First-principles data

When a surface O atom (bonded to H and Si, and to Al of the adsorbate; level with the adsorbate-free surface's top heavy atom) beside intact adsorbed AlHMe2 on α-cristobalite SiO2(101) surface with 4.9 single silanol groups per nm² (adsorbed at a surface density of 0.61 × 10¹⁴ per cm²) is calculated with HSE06 ΔSCF on r²SCAN+rVV10 geometries (remark: its lab check passed, but had no case like this), the BE(O 1s) relative to E_vac of the surface prior to adsorption (single-line experimental calibration) is 539.88 eV and the O 1s binding energy shift relative to the substrate peak is 1.93 eV.